Calculated properties

thermal ALD of HfSi on Si-terminated HfSi(210) (axes b < c < a) from Hf(N(CH3)2)4, then Si2Cl6, then H2, doses: 10 Pa for 2 s then 100 Pa for 10 s then 100 Pa for 10 s, with 5 s purges | a mean-field microkinetic model on r²SCAN+rVV10//rev-vdW-DF2 (worse than guessing on published processes) (remark: this model missed its lab check; growth from the precursor alone may be false; the model has no sink for the precursor's carbon, so any that stays limits growth; saturation is unsure, as dense layers rebuild the surface; no growth of HfSi, with solid C favoured; that may be false, as this functional puts deposition too far uphill) | net Hf growth per cycle (100 °C): 0.00 atoms/nm² | net Si growth per cycle (100 °C): 0.00 atoms/nm²
HfN film grown by thermal ALD from successive HfF4, NH3 and H2 exposures, in that order, on Hf/N-terminated HfN(100), doses: 10 Pa for 2 s then 100 Pa for 10 s then 100 Pa for 10 s, with 5 s purges | a mean-field microkinetic model on rev-vdW-DF2 (worse than guessing on published processes) (remark: this model missed its lab check; the model lacks some of a nitride's states, so a lack of growth may be false; no growth of HfN; that may be false, as this functional puts deposition too far uphill) | net Hf growth per cycle (300 °C): 0.00 atoms/nm² | net N growth per cycle (300 °C): 0.00 atoms/nm² | net Hf growth per cycle (400 °C): 0.00 atoms/nm² | net N growth per cycle (400 °C): 0.00 atoms/nm²